First-principles data

PBEsol run on BePd7 in R3, #146 finished: current spin polarization (I_maj − I_min)/(I_maj + I_min) = 0.0 %
PBE run on GaGeLi2 in Fm-3m, #225 finished: current spin polarization (I_maj − I_min)/(I_maj + I_min) = 0.0 %
r2SCAN run on PaRuSn in Pnma, #62 finished: current spin polarization (I_maj − I_min)/(I_maj + I_min) = 0.0 %, minimum directional plasma frequency = 1.68 eV, highest Drude plasma frequency along any direction = 2.18 eV, ρλ product = 26.6 10⁻¹⁶ Ω m², product of bulk resistivity and mean free path along the most favourable axis = 22.1 10⁻¹⁶ Ω m², ρ0λ along the worst transport axis = 31.6 10⁻¹⁶ Ω m²
PBEsol run on AgHoSb2 in P4/nmm, #129 finished: current spin polarization (I_maj − I_min)/(I_maj + I_min) = 0.0 %, largest minus smallest principal plasma frequency = 2.73 eV
r2SCAN run on LiNi2P2 in I4/mmm, #139 finished: current spin polarization (I_maj − I_min)/(I_maj + I_min) = 0.0 %
r2SCAN run on BaKP2Pt2 in P-3m1, #164 finished: current spin polarization (I_maj − I_min)/(I_maj + I_min) = 0.0 %, minimum directional plasma frequency = 0.55 eV, highest Drude plasma frequency along any direction = 6.59 eV, ρλ product = 12.4 10⁻¹⁶ Ω m², product of bulk resistivity and mean free path along the most favourable axis = 8.3 10⁻¹⁶ Ω m², ρ0λ along the worst transport axis = 735.8 10⁻¹⁶ Ω m²
r2SCAN run on Ba2InLaN in Cmcm, #63 finished: current spin polarization (I_maj − I_min)/(I_maj + I_min) = 0.0 %, minimum directional plasma frequency = 2.14 eV, highest Drude plasma frequency along any direction = 2.80 eV, ρλ product = 24.6 10⁻¹⁶ Ω m², product of bulk resistivity and mean free path along the most favourable axis = 20.3 10⁻¹⁶ Ω m², ρ0λ along the worst transport axis = 30.6 10⁻¹⁶ Ω m²
r2SCAN run on AuCa2In in P4/mmm, #123 finished: current spin polarization (I_maj − I_min)/(I_maj + I_min) = 0.0 %
PBE run on Al2Ir2PPt3 in P-42m, #111 finished: current spin polarization (I_maj − I_min)/(I_maj + I_min) = 0.0 %
r2SCAN run on CuTe6Zr3 in P21/m, #11 finished: current spin polarization (I_maj − I_min)/(I_maj + I_min) = 0.0 %, minimum directional plasma frequency = 0.48 eV, highest Drude plasma frequency along any direction = 2.55 eV, ρλ product = 68.6 10⁻¹⁶ Ω m², product of bulk resistivity and mean free path along the most favourable axis = 25.5 10⁻¹⁶ Ω m², ρ0λ along the worst transport axis = 485.8 10⁻¹⁶ Ω m²
r2SCAN+rVV10 run on LuHf2Ru3Si3 in Ima2 finished: current spin polarization (I_maj − I_min)/(I_maj + I_min) = 0.0 %, rms electron velocity at the Fermi level = 3.67 10⁵ m/s, minimum directional plasma frequency = 1.24 eV, ρλ product = 26.4 10⁻¹⁶ Ω m², product of bulk resistivity and mean free path along the most favourable axis = 11.1 10⁻¹⁶ Ω m², ρ0λ along the worst transport axis = 96.7 10⁻¹⁶ Ω m²
r2SCAN run on CaCdZn4 in P-6m2, #187 finished: current spin polarization (I_maj − I_min)/(I_maj + I_min) = 0.0 %, minimum directional plasma frequency = 5.46 eV, highest Drude plasma frequency along any direction = 6.51 eV, ρλ product = 13.5 10⁻¹⁶ Ω m², product of bulk resistivity and mean free path along the most favourable axis = 12.0 10⁻¹⁶ Ω m², ρ0λ along the worst transport axis = 14.5 10⁻¹⁶ Ω m²